Calculated properties

an O vacancy with added H near the interface of orthorhombic Hf0.5Zr0.5O2(100) on amorphous SiO2 (0.7 Å into the orthorhombic Hf0.5Zr0.5O2 from interface 1) was studied in r2SCAN (remark: one site in one model; the defect moves or rebonds away from this site; the passivant doesn't stay bonded at the defect; includes a wider rearrangement of the stack; its depth differs with its charge; not checked against measurements), where its binding energy (positive if bound) relative to interstitial H 6.2 Å into the orthorhombic Hf0.5Zr0.5O2 (Fermi level at the VBM of orthorhombic Hf0.5Zr0.5O2) equals 0.60 eV and its binding energy (positive if bound) relative to interstitial H 6.2 Å into the orthorhombic Hf0.5Zr0.5O2 (Fermi level at mid-gap of orthorhombic Hf0.5Zr0.5O2) equals 0.60 eV.